DFT results

formula & space group & system & method & remark & result \\
\hline
ZnInGaO4 & R3m & Ag on Zn's site, ordered model, charge +1, no free-carrier scattering, averaged over directions & r²SCAN + T-matrix and Boltzmann transport & this method missed its lab check on dopants that give free carriers; the defect's scattering is probably a little low; the real, disordered material conducts heat much less well & defect concentration nd that lowers κL by 10% at 300 K 2.3e+19 cm⁻³; defect concentration nd that lowers κL by 50% at 300 K 6.7e+20 cm⁻³ \\
cubic GaP & - & Al_i, charge +1, no free-carrier scattering & r²SCAN + T-matrix and Boltzmann transport & this method missed its lab check on dopants that give free carriers; the defect's scattering is probably a little low; may not be converged in the phonon mesh & defect concentration nd that lowers κL by 10% at 300 K 9.7e+17 cm⁻³; defect concentration nd that lowers κL by 50% at 300 K 2.3e+19 cm⁻³ \\
C & Fd-3m & interstitial Fe, charge +2, no free-carrier scattering & HSE06 (partly with r²SCAN force constants) + T-matrix and Boltzmann transport & the same calculation in r2SCAN missed its lab check on dopants that give free carriers; from a small supercell, whose images affect the defect strongly & defect concentration nd that lowers κL by 10% at 300 K 6.9e+17 cm⁻³; defect concentration nd that lowers κL by 50% at 300 K 8.9e+18 cm⁻³ \\
beta-Si3N4 & P63/m & C_i, charge -2, no free-carrier scattering, averaged over directions & r²SCAN + T-matrix and Boltzmann transport & this method missed its lab check on dopants that give free carriers; the defect's scattering is probably a little low; this method makes the pure crystal's conductivity far too high; a defect's relative effect may be much too large & defect concentration nd that lowers κL by 10% at 300 K 4.9e+18 cm⁻³; defect concentration nd that lowers κL by 50% at 300 K 5.8e+19 cm⁻³ \\
rutile GeO2 & - & vacancy on O's site, neutral, averaged over directions & r²SCAN + T-matrix and Boltzmann transport & this method missed its lab check; a lower structure may have been missed; this charge state may not be the stable one & defect concentration nd that lowers κL by 10% at 300 K 1.9e+19 cm⁻³; defect concentration nd that lowers κL by 50% at 300 K 3e+20 cm⁻³ \\
cubic BN & - & Fe_B, charge -2, 3 unpaired electrons, no free-carrier scattering & r²SCAN + T-matrix and Boltzmann transport & this method missed its lab check on dopants that give free carriers; the defect's scattering is probably a little low; leaves out scattering by the defect's spin or reorientation & defect concentration nd that lowers κL by 10% at 300 K 3.4e+18 cm⁻³; defect concentration nd that lowers κL by 50% at 300 K 5.6e+19 cm⁻³ \\
ZB indium arsenide & - & Br-on-As substitution, charge state +2, free-carrier scattering neglected & HSE06 (partly with r²SCAN force constants) + T-matrix and Boltzmann transport & the same calculation in r2SCAN missed its lab check on dopants that give free carriers; the defect's scattering is probably a little low & defect concentration nd that lowers κL by 10% at 300 K 6.1e+18 cm⁻³; defect concentration nd that lowers κL by 50% at 300 K 1e+20 cm⁻³ \\
bixbyite In2O3 & Ia-3 & Gd_In, C2-symmetric In site, neutral & r²SCAN + T-matrix and Boltzmann transport & this method missed its lab check & defect concentration nd that lowers κL by 10% at 300 K 2.1e+20 cm⁻³ \\
beta-SiC & - & Mg_C, charge +1, 1 unpaired electron, Mg relaxed off the site, like an interstitial beside a vacancy, no free-carrier scattering & r²SCAN + T-matrix and Boltzmann transport & this method missed its lab check on dopants that give free carriers; the defect's scattering is probably a little low; leaves out scattering by the defect's spin or reorientation; may not be converged in the phonon mesh; rough, as its electronic state depends on the k-points & defect concentration nd that lowers κL by 10% at 300 K 1.5e+18 cm⁻³; defect concentration nd that lowers κL by 50% at 300 K 2.5e+19 cm⁻³ \\
wurtzite GaN & P63mc & Bi on Ga's site, charge +2, no free-carrier scattering, averaged over directions & r²SCAN + T-matrix and Boltzmann transport & this method missed its lab check on dopants that give free carriers; the defect's scattering is probably a little low & defect concentration nd that lowers κL by 10% at 300 K 3.1e+18 cm⁻³; defect concentration nd that lowers κL by 50% at 300 K 5e+19 cm⁻³ \\
zinc-blende BP & F-43m & H_P, charge +2, H relaxed off the site, no free-carrier scattering & PBEsol (partly with r²SCAN force constants) + T-matrix and Boltzmann transport & the same calculation in r2SCAN missed its lab check on dopants that give free carriers; from a small supercell, whose images affect the defect strongly & defect concentration nd that lowers κL by 10% at 300 K 1.6e+18 cm⁻³; defect concentration nd that lowers κL by 50% at 300 K 2.3e+19 cm⁻³ \\
diamond-cubic Ge & Fd-3m & interstitial Co, charge +1, 2 unpaired electrons, no free-carrier scattering & r²SCAN + T-matrix and Boltzmann transport & this method missed its lab check on dopants that give free carriers; leaves out scattering by the defect's spin or reorientation & defect concentration nd that lowers κL by 10% at 300 K 3.1e+19 cm⁻³; defect concentration nd that lowers κL by 50% at 300 K 5.7e+20 cm⁻³ \\